DFT results

post-reactive complex for Ga(CH3)F2 + Al(CH3)3 → Ga(CH3)2F + Al(CH3)2F (ligand exchange, gas phase), multiplicity: singlet / ωB97X-D3(BJ) / entropy with respect to the infinitely separated reactants (298 K, 1 bar) -184.8 J/(mol K) / F···Al separation in the additional bonding contact between the reactants 1.81 angstrom / Mayer bond order (MBO) of the additional F–Al bond linking the reactants 0.62 / overall charge on the first reactant's atoms by Hirshfeld (stockholder) partitioning 0.01 e
product complex of the gas-phase protolysis Ta((CH3)3CN)(N(CH3)2)3 + H2O2 → Ta((CH3)3CN)(N(CH3)2)2(OOH) + HN(CH3)2, multiplicity: singlet / ωB97X-D3(BJ) / entropy with respect to the infinitely separated reactants (298 K, 1 bar) -184.4 J/(mol K) / overall charge on the first reactant's atoms by Hirshfeld (stockholder) partitioning 0.08 e
encounter complex for gas-phase conversion of Mo(C2H5)Cl3 and Zn(C2H5)2 into Mo(C2H5)2Cl2 and Zn(C2H5)Cl by ligand exchange, spin triplet / ωB97X-D3(BJ) (ωB97X-V for some structures) / entropy with respect to the infinitely separated reactants (298 K, 1 bar) -187.6 J/(mol K)
reactant adduct of the vapor-phase abstraction step Ga(C2H5)3 + F → Ga(C2H4)(C2H5)2 + HF, calculated as a doublet / ωB97X-D3(BJ) / entropy with respect to the infinitely separated reactants (298 K, 1 bar) -103.5 J/(mol K) / Ga···F separation in the additional bonding contact between the reactants 1.80 angstrom / Mayer bond order (MBO) of the additional Ga–F bond linking the reactants 0.88 / overall charge on the first reactant's atoms by Hirshfeld (stockholder) partitioning 0.35 e / net spin population (α − β) on the first reactant moiety 0.98
product complex of the gas-phase abstraction Sb(N(CH3)2)3 + O → Sb(CH3NCH2)(N(CH3)2)2 + OH, spin triplet / ωB97X-D3(BJ) / entropy with respect to the infinitely separated reactants (298 K, 1 bar) -84.9 J/(mol K) / Sb···O separation in the additional bonding contact between the reactants 1.97 angstrom / Mayer bond order (MBO) of the additional Sb–O bond linking the reactants 0.96 / overall charge on the first reactant's atoms by Hirshfeld (stockholder) partitioning 0.36 e / net spin population (α − β) on the first reactant moiety 1.98
RuO(NH2)F3···NH3 precursor complex on the gas-phase protolysis pathway to RuO(NH2)2F2 + HF, multiplicity: singlet / ωB97X-D3(BJ) / entropy with respect to the infinitely separated reactants (298 K, 1 bar) -147.7 J/(mol K) / overall charge on the first reactant's atoms by Hirshfeld (stockholder) partitioning -0.26 e
encounter complex for gas-phase conversion of TiH3Br and BH3 into TiH4 and BH2Br by ligand exchange, multiplicity: singlet / ωB97X-D3(BJ) / entropy with respect to the infinitely separated reactants (298 K, 1 bar) -144.7 J/(mol K) / Ti···B separation in the additional bonding contact between the reactants 2.10 angstrom / Mayer bond order (MBO) of the additional Ti–B bond linking the reactants 0.64 / Ti···H separation in the additional bonding contact between the reactants 1.93 angstrom / Mayer bond order (MBO) of the additional Ti–H bond linking the reactants 0.29 / H···B separation in the additional bonding contact between the reactants 1.27 angstrom
the reactant complex of the gas-phase abstraction SiCl(CH3)3 + O → SiCl(CH2)(CH3)2 + OH, triplet / ωB97X-D3(BJ) / entropy with respect to the infinitely separated reactants (298 K, 1 bar) -93.3 J/(mol K) / overall charge on the first reactant's atoms by Hirshfeld (stockholder) partitioning 0.00 e / net spin population (α − β) on the first reactant moiety 0.05
intermediate of the gas-phase silylation Ir(cod)Cp + SiH4 → Ir(SiH3)(cod) + CpH, singlet, whose only reacting bonds are the old Ir-C and the new Ir-Si; cod: 1,5-cyclooctadiene / ωB97X-D3(BJ) / entropy with respect to the infinitely separated reactants (298 K, 1 bar) -144.4 J/(mol K) / Ir···H separation in the additional bonding contact between the reactants 1.59 angstrom / Mayer bond order (MBO) of the additional Ir–H bond linking the reactants 0.82 / overall charge on the first reactant's atoms by Hirshfeld (stockholder) partitioning 0.13 e
reactant complex of the gas-phase ligand exchange TiCpCl3 + Zn(C2H5)2 → Ti(C2H5)CpCl2 + Zn(C2H5)Cl, multiplicity: singlet / ωB97X-D3(BJ) / entropy with respect to the infinitely separated reactants (298 K, 1 bar) -198.1 J/(mol K) / overall charge on the first reactant's atoms by Hirshfeld (stockholder) partitioning 0.16 e
reactant complex of the gas-phase ligand exchange W((CH3)3CN)2(N(CH3)2)2 + BH3 → WH((CH3)3CN)2(N(CH3)2) + BH2N(CH3)2, multiplicity: singlet / ωB97X-D3(BJ) / entropy with respect to the infinitely separated reactants (298 K, 1 bar) -180.0 J/(mol K) / W···B separation in the additional bonding contact between the reactants 2.41 angstrom / Mayer bond order (MBO) of the additional W–B bond linking the reactants 0.24 / W···H separation in the additional bonding contact between the reactants 2.28 angstrom / Mayer bond order (MBO) of the additional W–H bond linking the reactants 0.14 / overall charge on the first reactant's atoms by Hirshfeld (stockholder) partitioning 0.22 e
product complex of the gas-phase ligand exchange MgCp2 + AlCl3 → MgCpCl + AlCpCl2, multiplicity: singlet / ωB97X-D3(BJ) / entropy with respect to the infinitely separated reactants (298 K, 1 bar) -156.8 J/(mol K) / Mg···Cl separation in the additional bonding contact between the reactants 2.48 angstrom / overall charge on the first reactant's atoms by Hirshfeld (stockholder) partitioning 0.16 e
reactant complex of the gas-phase ligand exchange NbCp(CO)4 + AlH3 → NbH(CO)4 + AlH2Cp, multiplicity: singlet / ωB97X-D3(BJ) / entropy with respect to the infinitely separated reactants (298 K, 1 bar) -137.9 J/(mol K) / O···Al separation in the additional bonding contact between the reactants 2.10 angstrom / Mayer bond order (MBO) of the additional O–Al bond linking the reactants 0.34 / overall charge on the first reactant's atoms by Hirshfeld (stockholder) partitioning 0.24 e
gas-phase adduct of RhCl(PF3) with SiHCl3 preceding oxidative addition to form RhH(SiCl3)Cl(PF3), spin triplet / ωB97X-D3(BJ) / entropy with respect to the infinitely separated reactants (298 K, 1 bar) -154.1 J/(mol K) / Rh···Cl separation in the additional bonding contact between the reactants 2.73 angstrom / Mayer bond order (MBO) of the additional Rh–Cl bond linking the reactants 0.24 / overall charge on the first reactant's atoms by Hirshfeld (stockholder) partitioning -0.17 e / net spin population (α − β) on the first reactant moiety 1.87
product complex of the gas-phase silylation Ir(EtCp)(CO)2 + SiH4 → Ir(SiH3)(CO)2 + EtCpH, singlet; EtCpH: 1-ethylcyclopentadiene / ωB97X-D3(BJ) / entropy with respect to the infinitely separated reactants (298 K, 1 bar) -162.4 J/(mol K) / overall charge on the first reactant's atoms by Hirshfeld (stockholder) partitioning 0.11 e
reactant complex of the gas-phase ligand exchange MoCl5 + Al(N(CH3)2)3 → Mo(N(CH3)2)Cl4 + Al(N(CH3)2)2Cl, calculated as a doublet / ωB97X-D3(BJ) / entropy with respect to the infinitely separated reactants (298 K, 1 bar) -167.1 J/(mol K) / overall charge on the first reactant's atoms by Hirshfeld (stockholder) partitioning 0.21 e / net spin population (α − β) on the first reactant moiety 1.00
intermediate in the gas-phase ligand metathesis MoH(O)2Cl + BH3 → MoH2(O)2 + BH2Cl, singlet, whose only reacting bonds are the old Mo-Cl and the new Mo-H, off the path / ωB97X-D3(BJ) / entropy with respect to the infinitely separated reactants (298 K, 1 bar) -131.7 J/(mol K) / O···B separation in the additional bonding contact between the reactants 1.35 angstrom / Mayer bond order (MBO) of the additional O–B bond linking the reactants 1.15 / overall charge on the first reactant's atoms by Hirshfeld (stockholder) partitioning -0.06 e
the reactant complex of the gas-phase oxidative addition Ru(CO)4 + HF → RuHF(CO)4, singlet / ωB97X-D3(BJ) / entropy with respect to the infinitely separated reactants (298 K, 1 bar) -123.9 J/(mol K) / overall charge on the first reactant's atoms by Hirshfeld (stockholder) partitioning 0.17 e
intermediate in the gas-phase ligand metathesis YCl3 + Al(C2H5)3 → Y(C2H5)Cl2 + Al(C2H5)2Cl, total spin 0, having both the existing and the new bonds / ωB97X-D3(BJ) / entropy with respect to the infinitely separated reactants (298 K, 1 bar) -200.7 J/(mol K) / Y···C separation in the additional bonding contact between the reactants 2.78 angstrom / Mayer bond order (MBO) of the additional Y–C bond linking the reactants 0.18 / overall charge on the first reactant's atoms by Hirshfeld (stockholder) partitioning -0.14 e
the reactant complex of the gas-phase ligand exchange RhF6 + TiCl4 → RhClF5 + TiCl3F, quartet / ωB97X-D3(BJ) / entropy with respect to the infinitely separated reactants (298 K, 1 bar) -142.7 J/(mol K) / F···Ti separation in the additional bonding contact between the reactants 2.11 angstrom / Mayer bond order (MBO) of the additional F–Ti bond linking the reactants 0.33 / overall charge on the first reactant's atoms by Hirshfeld (stockholder) partitioning -0.21 e / net spin population (α − β) on the first reactant moiety 2.00
the product complex of the gas-phase silylation Co(Me-amd)2 + SiH4 → Co(Me-amd)(SiH3) + HMe-amd, quartet; HMe-amd: N,N'-dimethylacetamidine, Me-amd: N,N'-dimethylacetamidinate / ωB97X-D3(BJ) / entropy with respect to the infinitely separated reactants (298 K, 1 bar) -122.1 J/(mol K) / overall charge on the first reactant's atoms by Hirshfeld (stockholder) partitioning 0.18 e / net spin population (α − β) on the first reactant moiety 2.91
the reactant complex of the gas-phase ligand exchange RuF5 + SiCl4 → RuClF4 + SiCl3F, quartet / ωB97X-D3(BJ) / entropy with respect to the infinitely separated reactants (298 K, 1 bar) -153.0 J/(mol K) / overall charge on the first reactant's atoms by Hirshfeld (stockholder) partitioning -0.25 e / net spin population (α − β) on the first reactant moiety 3.00
encounter complex for gas-phase conversion of HfHCl3 and BH3 into HfH2Cl2 and BH2Cl by ligand exchange, multiplicity: singlet / ωB97X-D3(BJ) / entropy with respect to the infinitely separated reactants (298 K, 1 bar) -151.4 J/(mol K) / Hf···B separation in the additional bonding contact between the reactants 2.28 angstrom / Mayer bond order (MBO) of the additional Hf–B bond linking the reactants 0.59 / Hf···H separation in the additional bonding contact between the reactants 2.11 angstrom / Mayer bond order (MBO) of the additional Hf–H bond linking the reactants 0.29 / H···B separation in the additional bonding contact between the reactants 1.25 angstrom
an intermediate of the gas-phase ligand exchange TaBr5 + Al(N(CH3)2)3 → Ta(N(CH3)2)Br4 + Al(N(CH3)2)2Br, singlet, with both the old and the new bonds / ωB97X-D3(BJ) / entropy with respect to the infinitely separated reactants (298 K, 1 bar) -201.7 J/(mol K) / overall charge on the first reactant's atoms by Hirshfeld (stockholder) partitioning 0.07 e
the reactant complex of the gas-phase oxidative addition Ru(Me-amd)2(CO) + Si2H6 → Ru(Me-amd)2(SiH3)2(CO), singlet; Me-amd: N,N'-dimethylacetamidinate / ωB97X-D3(BJ) / entropy with respect to the infinitely separated reactants (298 K, 1 bar) -188.5 J/(mol K) / Ru···H separation in the additional bonding contact between the reactants 1.61 angstrom / Mayer bond order (MBO) of the additional Ru–H bond linking the reactants 0.55 / overall charge on the first reactant's atoms by Hirshfeld (stockholder) partitioning 0.16 e
encounter complex for gas-phase conversion of BCl(CH3)2 and Al(CH3)3 into B(CH3)3 and Al(CH3)2Cl by ligand exchange, multiplicity: singlet / ωB97X-D3(BJ) / entropy with respect to the infinitely separated reactants (298 K, 1 bar) -159.7 J/(mol K) / overall charge on the first reactant's atoms by Hirshfeld (stockholder) partitioning 0.19 e
reactant complex of the gas-phase abstraction Nb((CH3)3CN)(N(CH3)2)3 + CH3 → Nb(CH3C(CH2)(CH3)N)(N(CH3)2)3 + CH4, calculated as a doublet / ωB97X-D3(BJ) / entropy with respect to the infinitely separated reactants (298 K, 1 bar) -92.0 J/(mol K) / overall charge on the first reactant's atoms by Hirshfeld (stockholder) partitioning 0.00 e / net spin population (α − β) on the first reactant moiety 0.03
the reactant complex of the gas-phase protolysis Sn(CH3O)2(CH3)2 + CH3OH → Sn(CH3O)3(CH3) + CH4, singlet / ωB97X-D3(BJ) / entropy with respect to the infinitely separated reactants (298 K, 1 bar) -160.1 J/(mol K) / overall charge on the first reactant's atoms by Hirshfeld (stockholder) partitioning -0.03 e
post-reactive complex for WOF4 + SiH(CH3)3 → WH(O)F3 + SiF(CH3)3 (ligand exchange, gas phase), multiplicity: singlet / ωB97X-D3(BJ) / entropy with respect to the infinitely separated reactants (298 K, 1 bar) -142.8 J/(mol K) / overall charge on the first reactant's atoms by Hirshfeld (stockholder) partitioning -0.19 e
reactant complex of the gas-phase oxidative addition Ru(CH3)Cp(CO) + CH3CH2I → Ru(C2H5)(CH3)CpI(CO), multiplicity: singlet / ωB97X-D3(BJ) / entropy with respect to the infinitely separated reactants (298 K, 1 bar) -181.2 J/(mol K) / overall charge on the first reactant's atoms by Hirshfeld (stockholder) partitioning -0.20 e
intermediate in the gas-phase formation of Ru(NH2)2Cl4 from RuCl4 and N2H4 via oxidative addition, total spin 0, having both the existing and the new bonds / ωB97X-D3(BJ) (remark: a ground state's spin is unsure; spin-contaminated) / entropy with respect to the infinitely separated reactants (298 K, 1 bar) -176.8 J/(mol K)
product adduct Ta(N(CH3)2)4(CH3O)···HN(CH3)2 of the gas-phase protolysis of Ta(N(CH3)2)5 by CH3OH, multiplicity: singlet / ωB97X-D3(BJ) / entropy with respect to the infinitely separated reactants (298 K, 1 bar) -182.0 J/(mol K) / overall charge on the first reactant's atoms by Hirshfeld (stockholder) partitioning 0.09 e